DFT results

## wurtzite gallium mononitride (space group P6₃mc, No. 186), O–Mn complex (O(N)–Mn(Ga)), charge +1, spin 2, about Cs symmetry, nucleus: Ga with 4 N at 1.94 to 1.97 Å, 3.18 Å from the atom with the most spin, mean of 2 alike
HSE06 results
remark: the isotropic part lacks core polarization
isotropic hyperfine parameter a(⁶⁹Ga): 16.8 MHz
⁶⁹Ga anisotropic hyperfine parameter b (A∥ = a + 2b): 1.21 MHz

## zinc-blende GaAs (space group F-43m), Si on As's site next to a vacancy of As, charge +1, spin 1/2, about Cs symmetry, nucleus: Ga with 4 As at 2.45 to 2.48 Å, 4.03 Å from the atom with the most spin
r2SCAN on HSE06 geometries results
remark: this charge is never the stable one; the isotropic part lacks core polarization; in a test radical the isotropic part was over 25% off the all-electron value
isotropic hyperfine parameter a(⁶⁹Ga): 60.9 MHz
⁶⁹Ga anisotropic hyperfine parameter b (A∥ = a + 2b): 4.69 MHz

## beta-gallium sesquioxide, Ta replacing Ga (Ta(Ga)), charge +1, spin 1/2, on the Ga site with 6 O at a mean 2.00 Å, about Cs symmetry, nucleus: Ga with 4 O at 1.82 to 1.89 Å, 3.49 Å from the atom with the most spin, mean of 2 alike
DD-PBE0 on HSE06 geometries results
remark: sensitive to the k-mesh; rough, as it's sensitive to the k-mesh; the isotropic part lacks core polarization
isotropic hyperfine parameter a(⁶⁹Ga): 11.4 MHz
⁶⁹Ga anisotropic hyperfine parameter b (A∥ = a + 2b): 0.59 MHz